Calculations on the reaction Mo(CO)6 → Mo(CO)5* + CO at a full inhibitor layer of acetic acid (bound by AcOH + OH* → C2H3O2* + H2O; 5.4 per nm²) on amorphous Al2O3 surface bearing 7.2 OH groups per nm² (10 Pa gas pressure, 1.11 nm² cell) with transition-state theory on optB88-vdW//r2SCAN+rVV10 (remark: not checked against measurements; a surface atom is drawn up, over an unknown barrier; an unconfirmed saddle; one patch of a glass that a learned potential made; the reference layer relaxed to a lower form; the slab has a lower form; with estimated vibrations) yield a base-10 logarithm of the per-site net rate in s⁻¹ at 150 °C, assuming no competing reactions of -23.4, a base-10 logarithm of the per-site net rate in s⁻¹ at 250 °C, assuming no competing reactions of -18.8 and a base-10 logarithm of the per-site net rate in s⁻¹ at 350 °C, assuming no competing reactions of -15.7.